Task: estimate the r²SCAN result for MgHgTe2 in I-42d.
Answer: mean atomic volume 34.7 Å3/atom

Task: estimate the r²SCAN result for Tl2NpF6 in Cmcm.
Answer: mean atomic volume 17.4 Å3/atom

Q: What does HSE06+D3 give for Pb23ZnO24 in Amm2?
A: The mean atomic volume is 19.0 Å3/atom.

Q: What does r²SCAN give for BaPt2In5 in Immm?
A: The mean atomic volume is 24.5 Å3/atom.